{"formula": "monoclinic CoNi₃Cu₃", "sg": "Cm, no. 8", "xc": "DFT-r2SCAN", "N(E) within ~0.4 eV of E_F [states/eV per atom]": 0.808, "spin polarisation in the vicinity of the Fermi level [%]": -62.37, "maximum local spin moment [μ_B]": 1.911}
{"formula": "hexagonal YZnGa", "sg": "P6₃mc, no. 186", "case": "Au-for-Zn substitution, 1 in 8", "xc": "DFT-PBEsol", "N(E) within ~0.4 eV of E_F [states/eV per atom]": 0.340}
{"formula": "hexagonal TaNbCN", "sg": "P6₃mc, no. 186", "case": "neutral N vacancy, 32-atom cell", "xc": "DFT-r2SCAN", "N(E) within ~0.4 eV of E_F [states/eV per atom]": 0.300}
{"formula": "trigonal ZrTiSn", "sg": "P31m, no. 157", "case": "neutral Ti on the Zr site, 27-atom cell", "xc": "MVS", "N(E) within ~0.4 eV of E_F [states/eV per atom]": 0.643}
{"formula": "hexagonal Mn₃Fe₃Ge₂", "sg": "P6̄m2, no. 187", "xc": "DFT-HSE06", "N(E) within ~0.4 eV of E_F [states/eV per atom]": 0.341, "spin polarisation in the vicinity of the Fermi level [%]": -26.75, "maximum local spin moment [μ_B]": 3.912}
{"formula": "Y4SiAs2Se", "sg": "I-4m2", "case": "Bi substituting for Se, 1 in 8", "xc": "HSEsol", "N(E) within ~0.4 eV of E_F [states/eV per atom]": 0.177}
{"formula": "tetragonal Sr₂Pd₃InSn₄", "sg": "P4̄m2, no. 115", "xc": "DFT-r2SCAN", "N(E) within ~0.4 eV of E_F [states/eV per atom]": 0.413}
{"formula": "OsSi", "sg": "Pm-3m", "case": "Ru substituting for Os, 1 in 16", "xc": "DFT-HSE06", "N(E) within ~0.4 eV of E_F [states/eV per atom]": 0.104}
{"formula": "monoclinic CaLa₂Ni₄Ga₂", "sg": "C2/m, no. 12", "case": "Mn-for-Ni substitution (4-fold site), 1 in 12", "xc": "DFT-PBEsol", "N(E) within ~0.4 eV of E_F [states/eV per atom]": 0.689, "spin polarisation in the vicinity of the Fermi level [%]": -5.07, "net spin magnetic moment per cell [μ_B]": 3.007, "maximum local spin moment [μ_B]": 2.918}
{"formula": "hexagonal Mg₃Ir₂RhSn₃", "sg": "P6̄2m, no. 189", "case": "neutral Mg on the Sn site, 27-atom cell", "xc": "DFT-PBEsol", "N(E) within ~0.4 eV of E_F [states/eV per atom]": 0.442}
{"formula": "monoclinic YPd₈Ga₄", "sg": "C2/m, no. 12", "case": "neutral Pd vacancy (14-fold site), 26-atom cell", "xc": "DFT-PBEsol", "N(E) within ~0.4 eV of E_F [states/eV per atom]": 0.419}
{"formula": "tetragonal Mg₉In₂Sn", "sg": "P4/mmm, no. 123", "xc": "DFT-r2SCAN", "N(E) within ~0.4 eV of E_F [states/eV per atom]": 0.359}